formula, case, functional, remark, mean absolute C_Q(⁶⁷Zn) (all sites) [MHz], "mean abs(C_Q) of ⁶⁷Zn (6 sites, Zn–O CN = 4) [MHz]", "mean abs(C_Q) of ⁶⁷Zn (5 sites, Zn–O CN = 5) [MHz]"
amorphous 2:3:1 indium-gallium-zinc oxide, "12 Zn atoms, melt-quench model no. 3, without defects", HSE06 on r2SCAN geometries, such values missed their lab check; a learned potential made the glass, 22.9, 22.1, 18.8